Crystal  System  Theory  Remark  Result
SiO<sub>2</sub> (amorphous, dried, strained and exposed Si, free OH: 1.4/nm²)  Si atom (bonded to O and 3 C) of intact adsorbed SiMe3(OMe), coverage 0.69 per nm²  r2SCAN ΔSCF on r2SCAN+rVV10 geometries  its lab check passed, but had no case like this; one small patch, and a learned potential made the glass; the surface is metastable, as it has a lower form  core-level Si 2p3/2 binding energy (from the vacuum level of the adsorbate-free surface, calibrated to one measured line) 107.83 eV; core-level Si 2p3/2 binding-energy shift (relative to the substrate's own line) -0.98 eV; initial-state part of the Si 2p3/2 shift (relative to the substrate's own line) -0.71 eV; final-state (screening) part of the Si 2p3/2 shift (relative to the substrate's own line) -0.27 eV
unpassivated silicon (100) in the p(2×2) tilted-dimer structure  surface Si atom (bonded to 3 Si, and to F of the adsorbate; 0.3 Å below the adsorbate-free surface's top heavy atom) beside reacted SiMe3F (split into C3H9Si (on Si) and F (on Si)), coverage 0.85 per nm²  r2SCAN ΔSCF on r2SCAN+rVV10 geometries  its lab check passed, but had no case like this; other products may be lower  core-level Si 2p3/2 binding energy (from the vacuum level of the adsorbate-free surface, calibrated to one measured line) 105.27 eV; core-level Si 2p3/2 binding-energy shift (relative to the substrate's own line) 1.03 eV; initial-state part of the Si 2p3/2 shift (relative to the substrate's own line) 0.65 eV; final-state (screening) part of the Si 2p3/2 shift (relative to the substrate's own line) 0.38 eV
bare CoSi2(111), ending in a Si-Co-Si trilayer  surface Si atom (bonded to 3 Co and 3 Si, and to Cl of the adsorbate; level with the adsorbate-free surface's top heavy atom; one of 2 alike) beside intact adsorbed AlCl3, coverage 0.91 per nm²  PBEsol ΔSCF on r2SCAN+rVV10 geometries  its lab check passed, but had no case like this  core-level Si 2p3/2 binding energy (from the Fermi level, calibrated to one measured line) 99.72 eV; core-level Si 2p3/2 binding-energy shift (relative to the substrate's own line) 0.15 eV
bare NiSi(010), in the setting Pnma, whose b is the shortest axis  surface Si atom (bonded to 4 Ni and Si, and to N of the adsorbate; 0.1 Å above the adsorbate-free surface's top heavy atom) beside reacted SiH(NMe2)3 (split into C6H18N3Si (on Si) and H (on Ni)), coverage 0.89 per nm²  RPBE ΔSCF on r2SCAN+rVV10 geometries  its lab check passed, but had no case like this; the thin slab distorts; the surface is metastable, as it has a lower form; other products may be lower  core-level Si 2p3/2 binding energy (from the Fermi level, calibrated to one measured line) 99.87 eV; core-level Si 2p3/2 binding-energy shift (relative to the substrate's own line) 0.19 eV